DFT results

neutral complex [WO(H3SiO4)(OH)2(H2O)2] in water, distorted octahedral, doublet, ligand bound by 1 O, protonated at O ×3; ligand, in any protonation state: silicate; ωB97M-V/SMD//B3LYP-D4 with no outer waters; intrinsic atomic orbital charge on W 1.90 e; intrinsic atomic orbital charge on the H3SiO4 ligand -0.49 e; mean intrinsic atomic orbital charge per hydroxide ligand -0.48 e; mean intrinsic atomic orbital charge per water ligand 0.12 e; intrinsic atomic orbital charge on the oxo ligand -0.70 e; intrinsic atomic orbital charge on the most positive H 0.441 e